Relaxed structures from a DFT study of 4H-SiC (P63mc) with Pb on 6.25% of the Si sites (3.0×10²¹ cm⁻³); periodic array of neutral dopants, site beside 4 C (hexagonal), at the undoped r2SCAN lattice

They can include metastable forms, forms that only their symmetry keeps from distorting, and reference structures, such as a clean host or a free molecule. Many lattices were held, and may come from another functional.

A doped cell (PbSi15C16), relaxed in r2SCAN on the undoped crystal's lattice:
{"group": "P3m1", "cell": {"a": 6.156, "c": 10.077}, "sites": [["C", "1a", 0, 0, 0.188], ["C", "1a", 0, 0, 0.6863], ["C", "1b", "1/3", "2/3", 0.9326], ["C", "1c", "2/3", "1/3", 0.4655], ["C", "3d", 0.0029, 0.5015, 0.6906], ["C", "3d", 0.0337, 0.5169, 0.1777], ["C", "3d", 0.1673, 0.3346, 0.4374], ["C", "3d", 0.3328, 0.1664, 0.9378], ["Pb", "1c", "2/3", "1/3", 0.2536], ["Si", "1a", 0, 0, 0.0002], ["Si", "1a", 0, 0, 0.4987], ["Si", "1b", "1/3", "2/3", 0.7512], ["Si", "3d", 0.0045, 0.5023, 0.5059], ["Si", "3d", 0.0051, 0.5025, 0.9954], ["Si", "3d", 0.1685, 0.337, 0.248], ["Si", "3d", 0.3325, 0.1662, 0.7505]]}

A doped cell (PbSi15C16), relaxed in r2SCAN on the undoped crystal's lattice:
{"group": "P3m1", "cell": {"a": 6.156, "c": 10.077}, "sites": [["C", "1a", 0, 0, 0.2166], ["C", "1a", 0, 0, 0.6882], ["C", "1b", "1/3", "2/3", 0.9367], ["C", "1c", "2/3", "1/3", 0.4379], ["C", "3d", 0.0001, 0.5001, 0.1869], ["C", "3d", 0.0009, 0.5004, 0.6848], ["C", "3d", 0.1683, 0.3366, 0.4412], ["C", "3d", 0.3664, 0.1832, 0.9288], ["Pb", "1a", 0, 0, 0.0057], ["Si", "1a", 0, 0, 0.5002], ["Si", "1b", "1/3", "2/3", 0.748], ["Si", "1c", "2/3", "1/3", 0.25], ["Si", "3d", 0.0007, 0.5003, 0.5006], ["Si", "3d", 0.1691, 0.3381, 0.256], ["Si", "3d", 0.338, 0.169, 0.746], ["Si", "3d", 0.501, 0.0019, 0.9978]]}
